Calculated properties

α-lithium oxide, (110) in-plane biaxial strain of +3.6% | DFT (PBE) (remark: doubtful: it includes the strain energy of another functional's geometry) | E_strained − E_unstrained 6.139 meV atom⁻¹
W2MoO9 (Cmmm), +3% biaxial strain in the (100) plane | HSE06@PBE | calculated band-gap energy 1.7 eV
tetragonal silicon disulfide (I-42d), (001) plane strained biaxially by +1.6%, remaining dimensions unchanged | r2SCAN meta-GGA | E_strained − E_unstrained 1.240 meV atom⁻¹ | mean in-plane stress σ_∥ (positive = tensile) 0.851 GPa
V2CrO6 (I-42m) | DFT (PBE) | density 4.483 g/cc | ⟨d_NN⟩ 1.832 Å | unit-cell parameter a 3.686 Å | c-axis lattice parameter 13.62 Å | average distance from the V site to its 6 nearest neighbors 2.006 Å